DFT results

SiO₂ on (110) silicon (model 2), O atom (bonded to 2 Si at 1.63 Å with an angle of 135°; 4.3 Å into the amorphous SiO2 from the interface) in a stack | r2SCAN ΔSCF on HSE06 geometries (remark: atoms' shifts narrowly missed their lab check; one small model of the interface) | O 1s binding energy shift relative to the average inside the amorphous SiO₂: 0.19 eV
InGaZnO₄ with an amorphous structure, O atom (neighbours Ga at 1.85 Å (which has 4 O), Zn at 2.11 Å (4 O), Zn at 2.14 Å (4 O), In at 2.17 Å (6 O)), no defects, quench #2 | HSE06 ΔSCF on r2SCAN geometries (remark: not checked against measurements; a learned potential made the glass) | O 1s XPS binding energy shift vs. the mean over O atoms in the defect-free film: 0.65 eV
HfO2 on Si(001), O atom (bonded to 1 Si at 1.61 Å and 1 Hf at 1.98 Å with an angle of 171°; 1.0 Å into the amorphous HfO2 from the interface) in a stack | HSE06 ΔSCF (remark: atoms' shifts narrowly missed their lab check; one small model of the interface) | O 1s binding energy shift relative to the average inside the amorphous HfO₂: -0.02 eV
α-cristobalite SiO2(101) with 4.9 single silanols per nm², O atom (in C2H8HfInO3; bonded to Hf and In; accepting an H bond from O) of the adsorbed product of the step Hf-O-H* + InMe3 → Hf-O-InMe2* + CH4 (earlier: HfCl4 binds at O-H and loses Cl as HCl, then H2O replaces the grafted group's Cl with OH, releasing HCl (three times)), coverage 0.61 per nm² | r2SCAN ΔSCF on r2SCAN+rVV10 geometries (remark: not checked against measurements; the product may have lower forms) | EB(O 1s) − EB(O 1s of O bonded to 2 H in gas-phase H₂O): -4.39 eV | initial-state contribution to the O 1s core-level shift relative to O bonded to 2 H in gas-phase H₂O: -0.70 eV | final-state effect on the O 1s core-electron binding energy shift from O bonded to 2 H in gaseous H₂O: -3.69 eV
non-crystalline In–Ga–Zn oxide with [In]:[Ga]:[Zn] = 1:3:2, O atom (neighbours Ga at 1.82 Å (which has 4 O), Ga at 1.83 Å (4 O), Zn at 2.06 Å (4 O); 3.9 Å from the defect) at an O vacancy (charge 0; the missing O was bonded to 1 In, 1 Ga and 1 Zn; nearest metals Zn at 1.7 Å, In at 2.0 Å, Ga at 2.6 Å, Zn at 3.2 Å and Ga at 3.6 Å) | r2SCAN ΔSCF (remark: not checked against measurements; a learned potential made the glass) | O 1s XPS binding energy shift vs. the mean over O atoms in the defect-free film: -0.03 eV
SiO₂ on Si₀.₅Ge₀.₅(001) biaxially strained to the Si lattice constant, O atom (bonded to 2 Si at 1.64 to 1.65 Å with an angle of 142°; 0.4 Å into the Si0.5Ge0.5 from the interface) in a stack | PBEsol ΔSCF on HSE06 geometries (remark: atoms' shifts narrowly missed their lab check; one small model of the interface; the alloy is an ordered stand-in; includes this model's interface dipole) | O 1s binding energy shift relative to the average inside the amorphous SiO₂: -1.35 eV | O 1s binding-energy shift in the initial-state approximation, referenced to the mean line inside the amorphous SiO₂ layer: 0.07 eV | final-state contribution to the O 1s core-level shift relative to the mean line inside the amorphous SiO₂: -1.42 eV
In-Zn-O in the amorphous phase (In:Zn at. ratio 1:2), O atom (neighbours Zn at 1.91 Å (which has 3 O), Zn at 1.95 Å (4 O), Zn at 2.00 Å (4 O), Zn at 2.07 Å (5 O); 2.73 Å from the defect) at an O vacancy (charge 0; the missing O was bonded to 1 In and 3 Zn; nearest metals In at 1.9 Å, Zn at 2.0 Å, Zn at 2.5 Å, Zn at 2.6 Å and Zn at 3.3 Å) | LAK ΔSCF on r2SCAN geometries (remark: not checked against measurements; a learned potential made the glass; the structure isn't a minimum in HSE06; includes a lasting rearrangement of the glass) | O 1s XPS binding energy shift vs. the mean over O atoms in the defect-free film: 0.60 eV
bare Ge(100), with buckled dimers (p(2×2)), O atom (bonded to 3 Ge of the surface) of reacted O2 (split into 2 × O (on Ge)), coverage 0.78 per nm² | HSE06 ΔSCF on r2SCAN+rVV10 geometries (remark: not checked against measurements; other products may be lower) | EB(O 1s) − EB(O 1s of O bonded to 2 H in gas-phase H₂O): -4.49 eV
non-crystalline In–Ga–Zn oxide with [In]:[Ga]:[Zn] = 2:1:3, O atom (of a hydroxyl; neighbours Zn at 2.03 Å (which has 4 O), In at 2.16 Å (5 O), In at 2.41 Å (6 O); H at 1.019 Å; 1.02 Å from the defect) at interstitial H (charge +1; as a hydroxyl; nearest metals Zn at 2.4 Å, Zn at 2.4 Å, In at 2.7 Å, In at 2.8 Å and In at 2.8 Å) | LAK ΔSCF on r2SCAN geometries (remark: a learned potential made the glass; without the cell's charged background, about 0.2 eV higher per unit of positive charge) | O 1s XPS binding energy shift vs. the mean over O atoms in the defect-free film: 0.99 eV
non-crystalline In–Ga–Zn oxide with [In]:[Ga]:[Zn] = 2:1:1, O atom (of a hydroxyl; neighbours In at 2.14 Å (which has 5 O), In at 2.35 Å (6 O), In at 2.41 Å (6 O); H at 0.976 Å; 0.98 Å from the defect) at interstitial H (charge -1; as a hydroxyl; nearest metals In at 2.4 Å, In at 2.6 Å, Zn at 2.6 Å, In at 2.6 Å and In at 3.3 Å) | HSE06 ΔSCF on r2SCAN geometries (remark: a learned potential made the glass; it may ionize in a larger cell; metals trap two of the electrons, and in HSE06 such forms are almost never as stable as charge +1; without the cell's charged background, about 0.2 eV higher per unit of positive charge) | O 1s XPS binding energy shift vs. the mean over O atoms in the defect-free film: 0.79 eV
pristine p(2×2)-reconstructed Si(100) with buckled dimers, O atom (in C6H15O3Si; bonded to C and Si, and to Si of the surface) of reacted Si(OEt)4 (split into C6H15O3Si (on Si) and C2H5O (on Si)), surface concentration Γ = 0.85 nm⁻² | r2SCAN ΔSCF on r2SCAN+rVV10 geometries (remark: not checked against measurements; other products may be lower) | O 1s CLS (ref. O bonded to C and Si in Si(OEt)4 gas): 1.61 eV | initial-state part of the O 1s shift (relative to O bonded to C and Si in gaseous Si(OEt)4): 3.82 eV | final-state (screening) part of the O 1s shift (relative to O bonded to C and Si in gaseous Si(OEt)4): -2.21 eV
bare Ru(0001) slab, O atom (bonded to H and C, and to Ru of the surface) of intact adsorbed iPrOH, surface concentration Γ = 0.99 nm⁻² | PBEsol ΔSCF on r2SCAN+rVV10 geometries (remark: not checked against measurements) | core-level O 1s binding-energy shift (relative to O bonded to H and C in gaseous iPrOH, after adding the adsorbate-free surface's work function): -0.62 eV
amorphous Al2O3 on amorphous InGaZnO4, O atom (bonded to 3 Al at 1.75 to 2.02 Å; 2.8 Å from the defect's centre; 3.1 Å into the amorphous Al2O3 from the interface) at an O vacancy (charge 0; 2.0 Å into the amorphous Al2O3 from the interface) in a stack | HSE06 ΔSCF (remark: atoms' shifts narrowly missed their lab check; one small model of the interface; includes a wider rearrangement of the stack; not converged with the cell's size) | O 1s core-level shift relative to the same atom in the defect-free structure: 0.19 eV
In-Zn-O in the amorphous phase (In:Zn at. ratio 5:1), O atom (neighbours In at 2.08 Å (which has 5 O), In at 2.21 Å (6 O), In at 2.28 Å (6 O), In at 2.61 Å (5 O); 3.07 Å from the defect) at an O vacancy holding one H (charge +1; as H on metal; the missing O was bonded to 3 In; nearest metals In at 2.1 Å, In at 2.3 Å, In at 2.5 Å, In at 3.1 Å and In at 3.2 Å) | r2SCAN ΔSCF (remark: not checked against measurements; a learned potential made the glass; without the cell's charged background, about 0.2 eV higher per unit of positive charge) | O 1s XPS binding energy shift vs. the mean over O atoms in the defect-free film: -0.21 eV
monoclinic hafnia, nearest-neighbor Mg_Hf–V_O pair, charge -2, on the O site with 4 Hf at 2.14 to 2.25 Å, atom: O with 2 Hf at 1.99 to 2.07 Å and 1 Mg at 2.02 Å, 2.0 Å from the defect | HSE06 ΔSCF on r2SCAN geometries (remark: such values missed their lab check) | O 1s core-level shift relative to the same site in the perfect crystal: -0.97 eV | O 1s core-level shift with respect to the site-averaged pristine bulk value: -1.22 eV
A-type lanthana, Ti_La defect, charge +1, atom: O with 5 La at 2.43 to 2.81 Å, 3.5 Å from the defect | HSE06 ΔSCF on r2SCAN geometries (remark: such values missed their lab check) | O 1s core-level shift relative to the same site in the perfect crystal: -0.18 eV | O 1s core-level shift with respect to the site-averaged pristine bulk value: -0.44 eV
Al-doped HfO2/SiO2 on Si(001), O atom (bonded to 2 Si at 1.62 to 1.64 Å with an angle of 157°; 2.1 Å into the amorphous SiO2 from the Si/SiO2 interface at the channel's lower face) in a stack | r2SCAN ΔSCF on HSE06 geometries (remark: atoms' shifts narrowly missed their lab check; one small model of the interface) | O 1s core-level shift (CLS) from the average BE inside the amorphous SiO₂ covering the channel's upper face: 0.12 eV
Cu2O [Pn-3m], vacancy of O next to a vacancy of O, charge 0, atom: O with 4 Cu at 1.86 to 1.96 Å, 3.4 Å from the defect | PBEsol ΔSCF on r2SCAN geometries (remark: such values missed their lab check) | O 1s core-level shift relative to the perfect crystal: -0.36 eV
HfZrO4 [Pc], Au on Hf's site, polar orthorhombic phase, Hf and Zr in alternate (001) planes, charge +1, atom: O with 1 Hf at 2.02 Å and 2 Zr at 2.02 to 2.14 Å, 2.9 Å from the defect | r2SCAN ΔSCF (remark: such values missed their lab check) | O 1s core-level shift relative to the same site in the perfect crystal: -0.46 eV | O 1s core-level shift with respect to the site-averaged pristine bulk value: -0.24 eV | initial-state O 1s binding-energy shift with respect to the corresponding site in the pristine crystal: -0.45 eV | final-state term of the O 1s CLS (referenced to the equivalent site in the defect-free bulk): -0.01 eV
orthorhombic-phase (100) Hf₀.₅Zr₀.₅O₂ on top of a-Al₂O₃, O atom (bonded to 2 Al at 1.87 to 1.93 Å, 1 Zr at 2.20 Å and 1 Hf at 2.22 Å; 0.4 Å into the orthorhombic Hf0.5Zr0.5O2 from the interface) in a stack | HSE06 ΔSCF (remark: atoms' shifts narrowly missed their lab check; one small model of the interface; the alloy is an ordered stand-in) | O 1s BE shift (vs. mean line inside orthorhombic Hf₀.₅Zr₀.₅O₂): 0.51 eV
non-crystalline In–Ga–Zn oxide with [In]:[Ga]:[Zn] = 10:1:1, O atom (of a hydroxyl; neighbours Zn at 1.98 Å (which has 5 O), Zn at 2.11 Å (4 O), In at 2.28 Å (5 O); H at 0.994 Å; 0.99 Å from the defect) at an O vacancy holding two H (charge +2; as one H on metal and a hydroxyl; the missing O was bonded to 2 In, 1 Ga and 1 Zn; nearest metals In at 2.1 Å, Zn at 2.2 Å, In at 2.2 Å, Ga at 2.4 Å and Ga at 3.7 Å) | LAK ΔSCF on r2SCAN geometries (remark: a learned potential made the glass; without the cell's charged background, about 0.2 eV higher per unit of positive charge) | O 1s XPS binding energy shift vs. the mean over O atoms in the defect-free film: 1.26 eV
bixbyite indium(III) oxide, nearest-neighbor Al_In–N_O pair, charge +1, on the In site with 6 O at 2.13 to 2.23 Å, atom: O with 1 N at 1.60 Å, 1 Al at 2.01 Å and 2 In at 2.38 to 2.40 Å, 1.6 Å from the defect | PBEsol ΔSCF on r2SCAN geometries (remark: such values missed their lab check) | O 1s core-level shift relative to the perfect crystal: 1.55 eV
ZrO₂/SiO₂ (IL)/Si(001), O atom (bonded to 4 Zr at 2.10 to 2.25 Å; 5.0 Å into the amorphous ZrO2 from the SiO2/ZrO2 interface nearest the channel's upper face) in a stack | PBEsol ΔSCF on HSE06 geometries (remark: atoms' shifts narrowly missed their lab check; one small model of the interface; a final state kept from drawing electrons into an empty level; includes this model's interface dipole) | O 1s core-level shift (CLS) from the average BE inside the amorphous SiO₂ covering the channel's upper face: -1.25 eV | O 1s ΔBE (initial-state part, ref. mean BE inside a-SiO₂ on the top side of the channel): 0.15 eV | O 1s final-state shift vs. the mean peak position inside the a-SiO₂ on the channel's top face: -1.40 eV
In-Zn-O in the amorphous phase (In:Zn at. ratio 2:1), O atom (of a hydroxyl; neighbours Zn at 2.02 Å (which has 4 O), Zn at 2.13 Å (5 O), In at 2.24 Å (6 O); H at 0.982 Å; 0.98 Å from the defect) at interstitial H (charge +1; as a hydroxyl; nearest metals Zn at 2.3 Å, In at 2.6 Å, In at 2.6 Å, Zn at 2.6 Å and In at 2.9 Å) | LAK ΔSCF on r2SCAN geometries (remark: a learned potential made the glass; without the cell's charged background, about 0.2 eV higher per unit of positive charge) | O 1s XPS binding energy shift vs. the mean over O atoms in the defect-free film: 1.81 eV
In-Ga-O in the amorphous phase (In:Ga at. ratio 3:1), O atom (neighbours Ga at 1.82 Å (which has 4 O), In at 2.19 Å (6 O), In at 2.31 Å (6 O), In at 2.41 Å (6 O)), no defects, quench #3 | r2SCAN ΔSCF (remark: not checked against measurements; a learned potential made the glass) | O 1s XPS binding energy shift vs. the mean over O atoms in the defect-free film: 0.50 eV
model 2 of an amorphous SiO₂ film on amorphous InGaZnO₄, O atom (bonded to 2 Si at 1.67 to 1.73 Å and 1 In at 2.26 Å; 5.1 Å from the defect's centre; 1.8 Å into the amorphous SiO2 from the interface) at an O vacancy (charge 0; 0.4 Å into the amorphous SiO2 from the interface) in a stack | r2SCAN ΔSCF on HSE06 geometries (remark: atoms' shifts narrowly missed their lab check; one small model of the interface; includes a wider rearrangement of the stack) | O 1s core-level shift relative to the same atom in the defect-free structure: 0.70 eV
bare NiAl(110) surface, O atom (bonded to C and Al, and to Al of the surface) of intact adsorbed AlMe2(OiPr), surface concentration Γ = 1.08 nm⁻² | r2SCAN ΔSCF on r2SCAN+rVV10 geometries (remark: not checked against measurements) | core-level O 1s binding-energy shift (relative to O bonded to C and Al in gaseous AlMe2(OiPr), after adding the adsorbate-free surface's work function): -0.45 eV | initial-state part of the O 1s shift (relative to O bonded to C and Al in gaseous AlMe2(OiPr), after adding the adsorbate-free surface's work function): 1.86 eV | final-state (screening) part of the O 1s shift (relative to O bonded to C and Al in gaseous AlMe2(OiPr), after adding the adsorbate-free surface's work function): -2.31 eV
amorphous Ga-Zn oxide (Ga:Zn = 1:2), O atom (neighbours Ga at 1.95 Å (which has 4 O), Zn at 1.99 Å (4 O), Zn at 2.14 Å (4 O), Zn at 2.15 Å (3 O); 2.77 Å from the defect) at an O vacancy holding one H (charge -1; as H on metal; the missing O was bonded to 2 Ga and 2 Zn; nearest metals Ga at 1.8 Å, Zn at 2.6 Å, Zn at 2.8 Å, Zn at 3.3 Å and Zn at 3.4 Å) | LAK ΔSCF on r2SCAN geometries (remark: not checked against measurements; a learned potential made the glass; metals trap two of the electrons, and in HSE06 such forms are almost never as stable as charge +1; includes a lasting rearrangement of the glass; without the cell's charged background, about 0.2 eV higher per unit of positive charge) | O 1s XPS binding energy shift vs. the mean over O atoms in the defect-free film: -0.16 eV
amorphous In-Ga-Zn oxide (In:Ga:Zn = 1:2:1), O atom (neighbours Zn at 1.90 Å (which has 4 O), Ga at 1.98 Å (5 O), In at 2.16 Å (5 O), In at 2.26 Å (5 O); 2.76 Å from the defect) at an O vacancy holding one H (charge -1; as H on metal; the missing O was bonded to 2 In and 1 Ga; nearest metals Ga at 1.6 Å, In at 1.9 Å, In at 2.3 Å, In at 3.2 Å and Zn at 3.3 Å) | LAK ΔSCF on r2SCAN geometries (remark: not checked against measurements; a learned potential made the glass; metals trap two of the electrons, and in HSE06 such forms are almost never as stable as charge +1; without the cell's charged background, about 0.2 eV higher per unit of positive charge) | O 1s XPS binding energy shift vs. the mean over O atoms in the defect-free film: -0.28 eV
amorphous In-Ga oxide (In:Ga = 1:2), hydroxyl's O at interstitial H (charge -1; with two electrons trapped on metals) | LAK ΔSCF on r2SCAN geometries (remark: a learned potential made the glass; without the cell's charged background, about 0.2 eV higher per unit of positive charge; some sites may ionize in a larger cell; most sites include a lasting rearrangement of the glass; most sites are probably less stable than at charge +1) | mean O 1s binding energy of 8 sites minus that of all O atoms in the defect-free film: 0.88 eV | lowest O 1s core-level shift among 8 sites, relative to the mean O 1s binding energy of the defect-free film: 0.30 eV | O 1s BE shift vs. the defect-free film's O mean (highest of 8 sites): 1.79 eV
amorphous HfO₂/amorphous SiO₂ heterostructure, O atom (bonded to 3 Hf at 1.99 to 2.07 Å; 3.7 Å from the defect's centre; 3.3 Å into the amorphous HfO2 from the interface) at an O vacancy (charge 0; 5.5 Å into the amorphous HfO2 from the interface) in a stack | r2SCAN ΔSCF on HSE06 geometries (remark: atoms' shifts narrowly missed their lab check; one small model of the interface) | O 1s core-level shift relative to the same atom in the defect-free structure: -0.04 eV
metal-insulator-metal stack of amorphous HfO₂ and amorphous SiO₂ with TiN(001) electrodes (oxygen excess of 1.7 nm⁻²), O atom (bonded to 2 Hf at 2.03 to 2.13 Å and 1 Ti at 2.08 Å; 2.8 Å from the defect's centre; 2.1 Å into the amorphous HfO2 from the electrode's outer plane) at an O vacancy (2.1 Å into the amorphous HfO2 from the electrode's outer plane) in a stack | LAK ΔSCF on r2SCAN geometries (remark: atoms' shifts narrowly missed their lab check; one small model of the interface; includes a wider rearrangement of the stack; atoms move off their sites; the shift's zero is unsure by a few tenths of an eV) | shift in the oxygen 1s core-electron binding energy from its mean between 3 and 5.5 Å from the metal in defect-free amorphous HfO₂: -0.87 eV